Simulation summary

[r2SCAN+rVV10] LiCs2SbBr6 in Fm-3m, #225: band centre from the valence band top (filled shells, Br 4p) = -1.93 eV
[r2SCAN] Li8P2S in Immm, #71: energy above hull = 47 meV/atom, cohesive energy = 2.98 eV/atom, density = 1.62 g/cm³
[r2SCAN] Sc6PtAl5 in Cmmm: states at the Fermi level per eV per atom of its element (Sc 3d) = 0.68, states at the Fermi level per eV per atom of its element (Pt 5d) = 0.74, states at the Fermi level per eV per atom of its element (Al 3p) = 0.18
[r2SCAN] Hf6WZn5 in Cmmm: volume = 17.9 Å³ per atom
[r2SCAN+rVV10] ThBaK2Te4 in P2/m, #10: quadrupole coupling size (Th) = 1186 MHz, highest NQR line (Th) = 335 MHz
[r2SCAN] Ga3PdY3Ge2 in P-62m, #189: volume = 19.9 Å³ per atom
[r2SCAN] Ni12Fe3Ti in P4/mmm, #123: site moments (Ti) = -0.12 μB
[r2SCAN+rVV10] RuHgBr6 in C2/m, #12: mean Bader charge (Hg) = 0.72 e, mean Bader charge (Ru) = 1.09 e, mean Bader charge (Br) = -0.30 e
[r2SCAN+rVV10] Ga2Te2S in Cc, #9: electron mass (along b) = 0.36 m_e, electron mass (at 14° from the normal to the ab plane) = 0.42 m_e, electron mass (at 14° from a) = 0.72 m_e
[r2SCAN] hcp Cd in P63/mmc: reflectance (450 nm) = 86 %, reflectance (550 nm) = 84 %, reflectance (633 nm) = 77 %, reflectance (650 nm) = 74 %
[r2SCAN] Sn4Au2Pd2Sr3 in Immm, #71: mean Bader basin volume (Sr) = 20.6 Å³, mean Bader basin volume (Pd) = 23.5 Å³, mean Bader basin volume (Au) = 34.3 Å³, mean Bader basin volume (Sn) = 28.9 Å³
[r2SCAN+rVV10] NpCe2Rb2S6 in C2/m, #12: effective density of valence states at 300 K = 8.3e+20 per cm³, distance to the next valence band of its spin = 0.00 eV, distance to the valence top of the other spin = 1.97 eV
[r2SCAN] IrLaCaGe2 in C2/m, #12: interband ε2 (3 eV) = 11, interband ε2 (5 eV) = 8.1
[r2SCAN+rVV10 shifted to the HSE06 gap] PrBr2 in R3m, #160 (remark: 4f levels left out): calculated onset above band gap = 0.84 eV, onset of direct absorption at 10 per μm = 1.93 eV, direct absorption at 589 nm = 13 per μm, efficiency of an ideal solar cell 0.5 μm thick by direct absorption = 10.2 %
[r2SCAN+U] U2MgBa3O9 in P-3m1, #164: hole mass (along c) = 44 m_e
[r2SCAN] Cu2GeSe4 in I-42m, #121: field gradient Vzz (Cu) = 0.15 ×10²¹ V/m², field gradient's asymmetry (Cu) = 0.00, quadrupole coupling size (Cu) = 0.819 MHz, highest NQR line (Cu) = 0.410 MHz, field gradient Vzz (Ge) = 0.09 ×10²¹ V/m², field gradient's asymmetry (Ge) = 0.00